DFT results

| compound | space group | case | theory | interatomic distance of the most elongated Cd-Te neighbor pair at 17.5% applied shear strain [Å] | interatomic distance of the most elongated Cd-Te neighbor pair at 21% applied shear strain [Å] | interatomic distance of the most elongated Cd-Te neighbor pair at 24.5% applied shear strain [Å] | interatomic distance of the most elongated Cd-Te neighbor pair at 25.4% applied shear strain [Å] |
|---|---|---|---|---|---|---|---|
| CdTe | F-43m | pure shear stress on the (110) plane in the [001] direction | DFT (r2SCAN) | 2.898 | 2.911 | 2.921 | 2.917 |